First-principles data

According to r²SCAN, an O atom (bonded to 2 Ga and 1 Zn; 3.03 Å from the defect) at an O vacancy holding one H (charge -1; as H on metal; the missing O was bonded to 1 In, 1 Ga and 1 Zn; nearest metals In at 1.6 Å, Ga at 1.7 Å, Zn at 2.5 Å, Zn at 2.7 Å and Ga at 3.7 Å) in a-InGaZnO<sub>4</sub> (remark: not checked against measurements; a learned potential made the glass; metals trap two of the electrons, and in HSE06 such forms are almost never as stable as charge +1; without the cell's charged background, about 0.2 eV higher per unit of positive charge; with the core hole its sign may differ) has an initial-state chemical shift of the O 1s binding energy from its mean in the defect-free film of -0.09 eV and a change in the atom's initial-state O 1s binding energy on introducing the defect of -0.08 eV.